{"formula": "tantalum–bismuth neutral-atom pair in isolation", "case": "lowest electronic state found, head-on collision, by centre-of-mass energy", "xc": "scalar-relativistic PBE0", "remark": "not checked against measurements; lacks spin-orbit coupling, which matters here", "r_min at 1 eV [Å]": 2.078, "r_min at 3 eV [Å]": 1.997, "r_min at 10 eV [Å]": 1.826, "r_min at 30 eV [Å]": 1.592, "r_min at 100 eV [Å]": 1.300}
{"formula": "titanium–tellurium neutral-atom pair in isolation", "case": "lowest electronic state found, head-on collision, by centre-of-mass energy", "xc": "scalar-relativistic PBE0", "remark": "not checked against measurements", "r_min at 1 eV [Å]": 1.896, "r_min at 3 eV [Å]": 1.824, "r_min at 10 eV [Å]": 1.661, "r_min at 30 eV [Å]": 1.431, "r_min at 100 eV [Å]": 1.137, "r_min at 300 eV [Å]": 0.862}
{"formula": "neon–zirconium neutral-atom pair in isolation", "case": "lowest electronic state found, head-on collision, by centre-of-mass energy", "xc": "scalar-relativistic ωB97M-V", "remark": "not checked against measurements", "r_min at 1 eV [Å]": 2.038, "r_min at 3 eV [Å]": 1.752, "r_min at 10 eV [Å]": 1.462, "r_min at 30 eV [Å]": 1.197, "r_min at 100 eV [Å]": 0.904, "r_min at 300 eV [Å]": 0.681}
{"formula": "oxygen–lead neutral-atom pair in isolation", "case": "lowest electronic state found, head-on collision, by centre-of-mass energy", "xc": "scalar-relativistic ωB97M-V", "remark": "not checked against measurements; lacks spin-orbit coupling, which matters here", "r_min at 1 eV [Å]": 1.495, "r_min at 3 eV [Å]": 1.451, "r_min at 10 eV [Å]": 1.346, "r_min at 30 eV [Å]": 1.187, "r_min at 100 eV [Å]": 0.951}
{"formula": "magnesium–osmium neutral-atom pair in isolation", "case": "lowest electronic state found, head-on collision, by centre-of-mass energy", "xc": "scalar-relativistic PBE0", "remark": "not checked against measurements; lacks spin-orbit coupling, which matters here", "r_min at 1 eV [Å]": 1.975, "r_min at 3 eV [Å]": 1.825, "r_min at 10 eV [Å]": 1.561, "r_min at 30 eV [Å]": 1.291, "r_min at 100 eV [Å]": 1.015}
{"formula": "rubidium–palladium neutral-atom pair in isolation", "case": "lowest electronic state found, head-on collision, by centre-of-mass energy", "xc": "scalar-relativistic LDA", "remark": "not checked against measurements", "r_min at 1 eV [Å]": 1.866, "r_min at 3 eV [Å]": 1.769, "r_min at 10 eV [Å]": 1.596, "r_min at 30 eV [Å]": 1.387, "r_min at 100 eV [Å]": 1.132, "r_min at 300 eV [Å]": 0.906}
{"formula": "magnesium–selenium neutral-atom pair in isolation", "case": "lowest electronic state found, head-on collision, by centre-of-mass energy", "xc": "scalar-relativistic LDA", "remark": "not checked against measurements", "r_min at 1 eV [Å]": 1.713, "r_min at 3 eV [Å]": 1.629, "r_min at 10 eV [Å]": 1.446, "r_min at 30 eV [Å]": 1.195, "r_min at 100 eV [Å]": 0.905, "r_min at 300 eV [Å]": 0.686}
{"formula": "zirconium–tantalum neutral-atom pair in isolation", "case": "lowest electronic state found, head-on collision, by centre-of-mass energy", "xc": "scalar-relativistic Hartree-Fock", "remark": "not checked against measurements", "r_min at 300 eV [Å]": 0.939, "r_min at 1000 eV [Å]": 0.699, "r_min at 3000 eV [Å]": 0.516}
{"formula": "chromium–lanthanum neutral-atom pair in isolation", "case": "lowest electronic state found, head-on collision, by centre-of-mass energy", "xc": "scalar-relativistic ωB97M-V", "remark": "not checked against measurements", "r_min at 1 eV [Å]": 1.826, "r_min at 3 eV [Å]": 1.715, "r_min at 10 eV [Å]": 1.540, "r_min at 30 eV [Å]": 1.330, "r_min at 100 eV [Å]": 1.077, "r_min at 300 eV [Å]": 0.853}
{"formula": "cadmium–lanthanum neutral-atom pair in isolation", "case": "lowest electronic state found, head-on collision, by centre-of-mass energy", "xc": "scalar-relativistic Hartree-Fock", "remark": "not checked against measurements", "r_min at 1 eV [Å]": 2.677, "r_min at 3 eV [Å]": 2.349, "r_min at 10 eV [Å]": 1.956, "r_min at 30 eV [Å]": 1.600, "r_min at 100 eV [Å]": 1.259, "r_min at 300 eV [Å]": 0.997}
{"formula": "lanthanum–bismuth neutral-atom pair in isolation", "case": "lowest electronic state found, head-on collision, by centre-of-mass energy", "xc": "scalar-relativistic MP2", "remark": "not checked against measurements", "r_min at 300 eV [Å]": 1.068, "r_min at 1000 eV [Å]": 0.796, "r_min at 3000 eV [Å]": 0.585}
{"formula": "manganese–bromine neutral-atom pair in isolation", "case": "lowest electronic state found, head-on collision, by centre-of-mass energy", "xc": "scalar-relativistic Hartree-Fock", "remark": "not checked against measurements", "r_min at 1000 eV [Å]": 0.562, "r_min at 3000 eV [Å]": 0.3902}
{"formula": "hydrogen–molybdenum neutral-atom pair in isolation", "case": "lowest electronic state found, head-on collision, by centre-of-mass energy", "xc": "scalar-relativistic ωB97M-V", "remark": "not checked against measurements", "r_min at 1000 eV [Å]": 0.1849, "r_min at 3000 eV [Å]": 0.0986}
{"formula": "selenium–krypton neutral-atom pair in isolation", "case": "lowest electronic state found, head-on collision, by centre-of-mass energy", "xc": "scalar-relativistic LDA", "remark": "not checked against measurements", "r_min at 1 eV [Å]": 2.102, "r_min at 3 eV [Å]": 1.898, "r_min at 10 eV [Å]": 1.648, "r_min at 30 eV [Å]": 1.398, "r_min at 100 eV [Å]": 1.107, "r_min at 300 eV [Å]": 0.844}
{"formula": "helium–krypton neutral-atom pair in isolation", "case": "lowest electronic state found, head-on collision, by centre-of-mass energy", "xc": "scalar-relativistic LDA", "remark": "the same calculation in r2SCAN missed its lab check on noble gases' repulsion below 80 eV", "r_min at 1000 eV [Å]": 0.2412, "r_min at 3000 eV [Å]": 0.1377}
{"formula": "helium–thallium neutral-atom pair in isolation", "case": "lowest electronic state found, head-on collision, by centre-of-mass energy", "xc": "scalar-relativistic r2SCAN", "remark": "not checked against measurements; lacks spin-orbit coupling, which matters here", "r_min at 1 eV [Å]": 1.893, "r_min at 3 eV [Å]": 1.582, "r_min at 10 eV [Å]": 1.253, "r_min at 30 eV [Å]": 0.977, "r_min at 100 eV [Å]": 0.700}